Within r²SCAN on HSE06 geometries, a vacancy of Al next to a vacancy of N in wurtzite AlN (P63mc) (charge +3, spin 3/2, about Cs symmetry, nucleus: Al with 4 N at 1.87 to 1.88 Å, 1.88 Å from the atom with the most spin) (remark: a state with opposed spins is lower; the ground state is unsure) is found to have an aluminum-27 nuclear quadrupole coupling eQV_zz/h of -2.21 MHz and a site spin magnetisation (Voronoi-cell integration) of -0.001 electrons.
An aluminum–oxygen divacancy (V_Al–V_O) in theta-aluminum(III) oxide (charge +2, spin 3/2, on the Al site with 4 O at a mean 1.77 Å and the O site with 3 Al at a mean 1.83 Å, about Cs symmetry, nucleus: Al with 6 O at 1.85 to 2.02 Å, 1.91 Å from the atom with the most spin, mean of 2 alike) was studied in PBEsol on HSE06 geometries (remark: the ground state is unsure), where its aluminum-27 nuclear quadrupole coupling eQV_zz/h equals 3.28 MHz and its site spin magnetisation (Voronoi-cell integration) equals -0.005 electrons.